DFT results

* monoclinic Ga$_2$O$_3$, nitrogen on the oxygen site next to nitrogen on the oxygen site, charge +1, spin 1/2, on the O site with 3 Ga at a mean 1.87 Å and the O site with 3 Ga at a mean 1.87 Å, about C2h symmetry, nucleus: Ga with 6 O at 1.91 to 2.12 Å, 4.35 Å from the atom with the most spin, mean of 4 alike: PBEsol on HSE06 geometries (remark: this charge is never the stable one) quadrupole coupling eQVzz/h of ⁶⁹Ga 13.9 MHz, net spin on the atom (in its Voronoi cell) 0.000 electrons
* amorphous indium-zinc oxide (1:3 In:Zn), O atom (neighbours Zn at 1.99 Å (which has 4 O), In at 2.06 Å (4 O), In at 2.18 Å (5 O), In at 2.44 Å (5 O); 2.7 Å from the defect) at an O vacancy (charge 0; the missing O was bonded to 2 In and 1 Zn; nearest metals Zn at 1.6 Å, In at 1.9 Å, In at 2.3 Å, Zn at 2.7 Å and Zn at 3.1 Å), convolved with a 1 eV broadening function, energies calibrated on the observed peak of ZnO: LAK with a full core hole on r²SCAN geometries (remark: such values missed their lab check; a learned potential made the glass; it may ionize in a larger cell) onset of the O K-edge absorption (where the cross-section reaches 0.25 Mb) 531.23 eV, centroid of the O K-edge absorption (over 528 to 548 eV) 538.15 eV, peak energy of the O K-edge absorption (the only peak) 536.4 eV
* an isolated pair of neutral Li and In atoms, lowest electronic state found, positive if the In end is positive: scalar-relativistic r²SCAN dipole moment (0.35 Å apart) -0.72 D, dipole moment (0.4 Å apart) -0.78 D, dipole moment (0.45 Å apart) -0.90 D, dipole moment (0.5 Å apart) -1.13 D, dipole moment (0.6 Å apart) -2.05 D, dipole moment (0.7 Å apart) -2.99 D
* B2 MgAu (space group #221): PBEsol + Boltzmann transport (remark: the same calculation in r2SCAN missed its lab check) phonon-limited resistivity at 295 K 5.58 μΩ cm, phonon-limited resistivity at 373 K 7.10 μΩ cm, phonon-limited resistivity at 673 K 12.9 μΩ cm
* a-Al$_2$O$_3$ with a surface OH coverage of 7.2 per nm², reaction [C4H12NSi]* + Mo(CO)6 → [C4H12NSi]Mo(CO)5* + CO at a full inhibitor layer of bis(dimethylamino)dimethylsilane (bound by SiMe2(NMe2)2 + H* → SiC4H12N* + C2H7N; 1.8 per nm²), 1.11 nm² supercell, gas pressure 10 Pa: transition-state theory on rev-vdW-DF2//r²SCAN+rVV10 (remark: not checked against measurements; an unconfirmed saddle; one patch of a glass that a learned potential made; the slab has a lower form; with estimated vibrations) log10 of the net rate per site in s⁻¹, ignoring competing reactions (150 °C) -18.5, log10 of the net rate per site in s⁻¹, ignoring competing reactions (250 °C) -15.2, log10 of the net rate per site in s⁻¹, ignoring competing reactions (350 °C) -12.8
* aqueous Si–N bond cleavage in Si(NH$_2$)$_2$F-N(SiH$_3$)$_2$ (Si3N4 cluster model) by H2O with the assistance of H$_3$PO$_4$, 3 extra explicit H2O, [etchant] = 1 M, associative pathway: r²SCAN-D4/SMD//B3LYP-D4 (remark: this method missed its lab check; ωB97M-V's Si-N barriers are far below those from measured etch rates) Gibbs energy barrier at 25 °C (largest rise from the reactants or any minimum reached first) 24.7 kJ/mol, log10 of the Eyring rate per bond in s⁻¹ (25 °C, 1 mol/L of etchant) 8.5
* gas-phase dissociative electron attachment e⁻ + AlH(NMe2)2 → AlH(NMe2) + NMe2⁻: PBE0-D3(BJ)//ωB97X-D3(BJ) (remark: not checked against measurements) thermochemical threshold energy at 0 K 3.28 eV
* amorphous SiO2 with 4.1 OH per nm², reaction O-H* + Ru(EtCp)2 → O-Ru(EtCp)* + EtCpH (Ru(EtCp)2 = bis(ethylcyclopentadienyl)ruthenium) at a full inhibitor layer of methanesulfonic acid (bound by MeSO3H + OH* → CH3SO3* + H2O; 3.4 per nm²), 1.45 nm² cell: ωB97M-V//r²SCAN+rVV10 (remark: not checked against measurements; a spectator ligand has slipped on or left its metal; one patch of a glass that a learned potential made; the slab has a lower form) transition-state energy (relative to the separated reactants) 3.30 eV, activation barrier (from the adsorbed state) 4.17 eV, reaction energy (from the separated reactants to the adsorbed products) 3.14 eV
* clean TiN(100), reaction [C4H9O3P]H* + Ru(EtCp)2 → [C4H9O3P]Ru(EtCp)* + EtCpH (Ru(EtCp)2 = bis(ethylcyclopentadienyl)ruthenium) at a full inhibitor layer of butylphosphonic acid (bound by BuPO3H2 → PC4H10O3* + ½ H2; 5.6 per nm²), less one molecule per cell,, 1.78 nm² supercell, gas pressure 10 Pa: transition-state theory on r²SCAN+rVV10 (remark: not checked against measurements; from a constrained structure, not a true saddle; with estimated vibrations) Arrhenius activation energy of the reaction from the adsorbed state (250 °C) 6.60 eV, log10 of the prefactor of the reaction from the adsorbed state in s⁻¹ (250 °C) 13.5, log10 of the rate constant of the reaction from the adsorbed state in s⁻¹ (250 °C) -50.1, log10 of the reaction probability per collision (250 °C) -63.4
* pristine Ta(110), ordered monolayer of the thiol C10H5F17S (R-SH → RS* + ½ H2, R = 1H,1H,2H,2H-perfluorodecyl), 3.26 molecules/nm², 1 per cell: r²SCAN+rVV10 on rev-vdW-DF2 geometries (remark: this kind of calculation missed its lab check; such changes were mostly too negative) change in work function on coating -0.25 eV
* amorphous 5:1:6 indium-gallium-zinc oxide, O atom (bonded to 1 In and 3 Zn; 2.86 Å from the defect) at interstitial H (charge -1; as a hydroxyl; nearest metals Zn at 2.3 Å, Zn at 2.3 Å, Zn at 2.5 Å, In at 2.6 Å and Ga at 2.7 Å): LAK on r²SCAN geometries (remark: such values missed their lab check; a learned potential made the glass; it may ionize in a larger cell; metals trap two of the electrons, and in HSE06 such forms are almost never as stable as charge +1; includes a lasting rearrangement of the glass) quadrupole coupling C_Q of ¹⁷O -2.79 MHz
* product complex for the gas-phase ligand-exchange reaction WOF4 + AlCl3 → WOClF3 + AlCl2F, spin singlet: r²SCAN-D4//ωB97X-D3(BJ) (ωB97X-V for some structures) (remark: not checked against measurements) enthalpy at 298 K relative to the separated reactants -128.1 kJ/mol
* gas-phase reaction WF6 + Si(OH)2(OSiH3)2 → W(OSi(OH)(OSiH3)2)F5 + HF, second reactant: a molecular model of a geminal silanol; surface modeled: silica: transition-state theory with Eckart tunneling on r²SCAN-D4//ωB97X-D3(BJ) (remark: not checked against measurements) log10 of the rate constant in cm³ molecule⁻¹ s⁻¹ (100 °C, high-pressure limit) -22.3, log10 of the rate constant in cm³ molecule⁻¹ s⁻¹ (200 °C, high-pressure limit) -21.0, log10 of the rate constant in cm³ molecule⁻¹ s⁻¹ (300 °C, high-pressure limit) -20.1, log10 of the rate constant in cm³ molecule⁻¹ s⁻¹ (400 °C, high-pressure limit) -19.5
* La-doped wurtzite GaN with La on 33.3% of cation sites, zero pressure, one Ga$_{32}$La$_{16}$N$_{48}$ SQS: HSE06 (remark: not checked against measurements) longitudinal sound speed along c at open circuit 5.95 km/s
* wurtzite AlN, zirconium on the aluminum site, charge-neutral, 1 unpaired spin: r²SCAN displacement of Zr from the lattice site 0.23 Å
* amorphous InGaZnO4 (cooled at 3 K/ps), defect-free: r²SCAN with semicore states (remark: such values missed their lab check; a learned potential made the glass) mean size of the quadrupole coupling C_Q of ¹⁷O (mean over 7 quenched samples) 3.64 MHz, mean size of the quadrupole coupling C_Q of ¹⁷O (lowest of 7 quenched samples) 3.33 MHz, mean size of the quadrupole coupling C_Q of ¹⁷O (highest of 7 quenched samples) 3.85 MHz, scatter (1σ) of the mean size of the quadrupole coupling C_Q of ¹⁷O (over 7 quenched samples) 0.16 MHz, mean size of the quadrupole coupling C_Q of ⁶⁷Zn (mean over 7 quenched samples) 22.5 MHz, mean size of the quadrupole coupling C_Q of ⁶⁷Zn (lowest of 7 quenched samples) 21.3 MHz
* amorphous 5:1:3 indium-gallium-zinc oxide, O atom (bonded to 3 In and 1 Zn at 1.92 to 2.30 Å), quenched sample no. 2, free of defects: r²SCAN with semicore states (remark: such values missed their lab check; a learned potential made the glass) quadrupole coupling C_Q of ¹⁷O 2.97 MHz
* clean NiAl(110), surface Ni atom (bonded to 6 Al and 4 Ni, and to C of the adsorbate; 0.1 Å above the adsorbate-free surface's top heavy atom) beside intact adsorbed CF2, adsorbed at a surface density of 1.08 × 10¹⁴ per cm²: r²SCAN+rVV10 (remark: at best metastable, as a reacted form is lower) shortest bond length Ni-Al 2.51 Å, longest bond length Ni-Al 2.57 Å, shortest bond length Ni-Ni 2.93 Å, longest bond length Ni-Ni 2.96 Å, bond length Ni-C (to the adsorbate) 1.79 Å
* Cu$_2$O(100) with bridging OH at an areal density of 5.6/nm², standing in for copper's native oxide, reaction Hf(NMe2)4 → Hf(NMe2)3* + NMe2* (Hf(NMe2)4 = tetrakis(dimethylamido)hafnium) at a full inhibitor layer of bis(dimethylamino)dimethylsilane (bound by SiMe2(NMe2)2 + H* → SiC4H12N* + C2H7N; 1.4 per nm²), less one molecule per cell,, 1.43 nm² supercell, gas pressure 10 Pa: transition-state theory on r²SCAN+rVV10 (remark: not checked against measurements; from a constrained structure, not a true saddle; with estimated vibrations) log10 of the prefactor of the reaction from the adsorbed state in s⁻¹ (250 °C) 13.1, log10 of the rate constant of the reaction from the adsorbed state in s⁻¹ (250 °C) 6.2
* Cl-covered Si(001)-2×1, reaction SiH4(g) + Cl* → SiH3* + HCl(g) (exchange with a surface group; the two bonds swap partners) at a surface Si atom, 2.36 nm² surface cell: ωB97M-V//r²SCAN+rVV10 with a CCSD(T) cluster correction (remark: not checked against measurements; other bonds change too) reaction energy (from the separated reactants to the separated products) 0.53 eV, reaction energy (from the separated reactants to the adsorbed products, before desorption) 0.64 eV
* reaction AlH(acac)* → Al(acac)* + H* on Mo(110), acac: acetylacetonate: harmonic transition-state theory on optB88-vdW//rev-vdW-DF2 (remark: the same calculation in rev-vdW-DF2 missed its lab check on barriers; no saddle, as the path falls straight to the products) log10 of the forward rate constant in s⁻¹ (200 °C) 11.1, log10 of the forward rate constant in s⁻¹ (300 °C) 11.4, log10 of the forward rate constant in s⁻¹ (400 °C) 11.6, log10 of the backward rate constant in s⁻¹ (300 °C, per site at unit coverages) 9.4
* β-Si3N4(0001) with 6.0 NH2 and 6.0 NH per nm², band of the O-C stretch of CH3 bonded to O (3 modes per cell) at the reacting site after the step N-H* + Hf(OMe)4 → N-Hf(OMe)3* + MeOH, 1.5 nm² cell: rev-vdW-DF2 (remark: the product may have lower forms) mean length of the stretching bonds 1.401 Å
* dissociative electron attachment to gas-phase GeH$_2$I yielding H⁻ and GeHI: ωB97M-V//ωB97X-D3(BJ) (remark: not checked against measurements) thermochemical threshold energy at 0 K 1.13 eV
* thermal ALD of Rh on Rh(111) using RhH(PF$_3$)$_4$ and O$_2$, doses: 10 Pa for 2 s then 100 Pa for 10 s, with 5 s purges: a mean-field microkinetic model on rev-vdW-DF2 (worse than guessing on published processes) (remark: this model missed its lab check; unlimited, CVD-like growth from an endless supply of gas) net Rh growth per cycle (100 °C) 2.9 atoms/nm²